DFT results

According to HSE, Br replacing Se (site 1 of 2) in Li2BaSiSSe3 [Cm] (on 1 of 12 sublattice sites) has a substitution energy of 1.19 eV.
At the r²SCAN level, a neutral Sc monovacancy in ScNi2Zn [P4/mmm] (32-atom supercell) shows an average DOS within approximately ±0.4 eV of the Fermi level of 0.457 states/eV per atom.
According to TASK, a two-dimensional crystal of BiSe2 [C2/m] (2-layer slab) has an IP of 5.03 eV.
According to PET-MAD-S 1.6 (machine-learned potential), Sc2ZrAl6 [P6/mmm] has an incompressibility of 88 GPa.
According to GGA-PBEsol, a (100)-oriented slab of CaZn2AlSi (~12 Å thick ({100} of the parent tetragonal lattice), outermost Ca replaced by Sr) has an average DOS within approximately ±0.2 eV of the Fermi level of 0.359 states/eV per atom.
At the HSE level, Cr3Pd [Pm-3n] shows an average DOS within approximately ±0.4 eV of the Fermi level of 0.982 states/eV per atom.
According to rVV10, Mo replacing Ga (site 2 of 2) in gamma-GaSe [R3m] (on 1 of 14 sublattice sites) has a theoretical energy gap between occupied and unoccupied states of 0.000 eV.
According to HSE, Sr2RuRhSi2 [P-4m2] (remark: doubtful: it relaxed to a cell whose proportions differ from the given one's by over 8%) has an incompressibility of 37 GPa.
According to HSE, a neutral Ru-on-Ga antisite defect in Sc3RuCo2Ga3 [P31m] (27-atom supercell, referenced to the pure elements) (remark: doubtful: it includes the strain energy of another functional's geometry) has an energy of formation of 0.12 eV.
At the r²SCAN level, a neutral As-on-Rh antisite (4-fold site) in MnRh6SiAs3 [P-6m2] (33-atom cell) shows an average DOS within approximately ±0.4 eV of the Fermi level of 0.451 states/eV per atom, a spin polarization around the Fermi energy of -6.47 %, a cell spin magnetic moment of 13.65 Bohr magnetons and a max. atomic spin moment m_s of 4.483 Bohr magnetons.
According to r²SCAN, a Pd2Cu7(11-20) slab [P-31m] (thickness t = 9.0 Å) has a ⟨d_NN⟩ of 2.482 Å, a slab thickness d between the centres of the outermost atoms of 7.870 Å and a shortest interatomic distance of 2.432 Å.
At the r2SCAN+rVV10 level, a neutral Co-on-P antisite defect in CoPTe [Pmn21] (24-atom supercell) (remark: doubtful: the average over energy may be far from the value at the Fermi level itself, and can even change the other way) shows an average DOS within approximately ±0.4 eV of the Fermi level of 0.252 states/eV per atom.